First-principles data

monoclinic Mg2Cd3O5 in C2/m, neutral O vacancy (V_O) (next to 2 Cd and 4 Mg), 30-atom cell by PBE -> average outward displacement of the defect's nearest neighbors -0.089 angstrom, maximum host-atom displacement 0.716 angstrom
zinc-blende aluminum phosphide in F-43m, (110) surface, 11.6 Å film by PBEsol -> surface energy 1.00 J/m^2
monoclinic Ni2GeSi in P21, (100) surface, 9.3 Å film by PBE -> average nearest-neighbor distance ⟨dNN⟩ 2.352 angstrom, film thickness measured between the outermost atomic centers 8.187 angstrom, min. internuclear distance 2.273 angstrom
trigonal thallium gallium disulfide in P3m1, two-dimensional crystal, 1 layer by LDA (remark: doubtful) -> IP 6.72 eV